Simulation summary

transition-state theory on r²SCAN+rVV10 (no better than guessing on published processes) predicts that the initial uptake of bis(ethylcyclopentadienyl)ruthenium after the inhibitor (dimethylamino)trimethylsilane (100 Pa; a full layer wherever it stays) on bare Co(0001) vs. methylated a-SiO$_{2}$ as a SiOCH model (2.8 nm⁻² Si-CH$_{3}$, 1.4 nm⁻² OH) (at 10 Pa precursor) (remark: this method missed its lab check on sticking probabilities; first steps on ideal surfaces, not a film's selectivity; one patch of a glass that a learned potential made; the slab may have a lower form; this approach missed its lab check on selectivity; uptake on Co(0001) may be too high) has a log10[uptake rate on Co(0001) / uptake rate on SiOCH] at 150 °C of 20.4, a log10[uptake rate on Co(0001) / uptake rate on SiOCH] at 250 °C of 15.4 and a log10[uptake rate on Co(0001) / uptake rate on SiOCH] at 350 °C of 12.3.